DFT results

We ran r²SCAN on lanthanum zinc nickel oxide (La2ZnNiO6) (R-3) (remark: without LO-TO splitting) and found that its highest Γ-point phonon frequency is 659 1/cm. We ran HSE06 on Mg2TiSiO6 (R-3) (remark: without LO-TO splitting) and found that its highest Γ-point phonon frequency is 875 1/cm. When ClCsF (I4/mmm) is calculated with r²SCAN (remark: without LO-TO splitting), the highest Γ-point phonon frequency is 410 1/cm. We ran r²SCAN on LaWN3 (R3c) (remark: without LO-TO splitting) and found that its highest Γ-point phonon frequency is 983 1/cm. When LaO6SiTa (P312) is calculated with r²SCAN (remark: without LO-TO splitting), the highest Γ-point phonon frequency is 792 1/cm. We ran r²SCAN on N2STh2 (P-3m1) (remark: without LO-TO splitting) and found that its highest Γ-point phonon frequency is 504 1/cm. We ran r2SCAN+rVV10 on MgZrRhTl (F-43m) (remark: without LO-TO splitting) and found that its highest Γ-point phonon frequency is 287 1/cm. When PbSb2O6-type CaO6Sb2 is calculated with r²SCAN (remark: without LO-TO splitting), the highest Γ-point phonon frequency is 665 1/cm. When potassium nickel selenide (KNi2Se3) (R-3m) is calculated with r²SCAN (remark: without LO-TO splitting), the highest Γ-point phonon frequency is 294 1/cm. When TaO2I (Cm) is calculated with r2SCAN+rVV10 (remark: without LO-TO splitting), the highest Γ-point phonon frequency is 738 1/cm. When lithium rhodium selenide (LiRhSe2) (P-3m1) is calculated with r²SCAN (remark: without LO-TO splitting), the highest Γ-point phonon frequency is 274 1/cm. When Ga2B4O9 (C2/m) is calculated with r²SCAN (remark: without LO-TO splitting), the highest Γ-point phonon frequency is 1476 1/cm. We ran r²SCAN on AgBC4N4 (P-43m) (remark: without LO-TO splitting) and found that its highest Γ-point phonon frequency is 2321 1/cm. We ran r²SCAN on cesium copper hafnium sulfide (CsCuHfS3) (Cmcm) (remark: without LO-TO splitting) and found that its highest Γ-point phonon frequency is 346 1/cm. When Cl2O5Sc2Sr3 (I4/mmm) is calculated with r²SCAN (remark: without LO-TO splitting), the highest Γ-point phonon frequency is 764 1/cm. We ran r²SCAN on Nd4O9Se5Ti4 (P4/mmm) (remark: without LO-TO splitting) and found that its highest Γ-point phonon frequency is 932 1/cm. When CK2N2 (C2/m) is calculated with r²SCAN (remark: without LO-TO splitting), the highest Γ-point phonon frequency is 2012 1/cm. We ran r2SCAN+rVV10 on cesium cadmium scandium selenide (CsCdScSe3) (Cmcm) (remark: without LO-TO splitting) and found that its highest Γ-point phonon frequency is 248 1/cm. When KMgO4P (Pna21) is calculated with r2SCAN+rVV10 (remark: without LO-TO splitting), the highest Γ-point phonon frequency is 1143 1/cm. We ran r²SCAN on B10C2KNa (I4mm) (remark: without LO-TO splitting) and found that its highest Γ-point phonon frequency is 1308 1/cm. We ran HSE06 on barium tungsten oxide (Ba3WO6) (P21/c) (remark: without LO-TO splitting) and found that its highest Γ-point phonon frequency is 803 1/cm. When BrClPb (P4/nmm) is calculated with r2SCAN+rVV10 (remark: without LO-TO splitting), the highest Γ-point phonon frequency is 233 1/cm. When barium rhenium oxide (BaRe2O8) (P-3m1) is calculated with r²SCAN (remark: without LO-TO splitting), the highest Γ-point phonon frequency is 1020 1/cm. When LiBaP (P-6m2) is calculated with r2SCAN+rVV10 (remark: without LO-TO splitting), the highest Γ-point phonon frequency is 379 1/cm.